crystal; space group; case; functional; result
orthorhombic nickel monogermanide; -; (010) surface plane, 5.1 Å thick film; PBEsol; work function φ 4.57 eV
Ru₃CuAl₄; Pmmm, no. 47; neutral vacant Ru site (14-fold site), supercell size: 32 atoms; r2SCAN; maximum atomic displacement in the host lattice 0.074 Å
Pd₂AsSe; P2₁/c, no. 14; (001) surface plane, 8.5 Å thick film; HSE06; density of electronic states g(E) within roughly 0.2 eV on either side of the Fermi level 0.264 states/eV per atom
ZrIr₅P; P4/mmm, no. 123; neutral Ir-on-Zr antisite, 28-atom supercell, referenced to the pure elements; PET-MAD-S 1.6 (machine-learned potential); defect formation energy 3.92 eV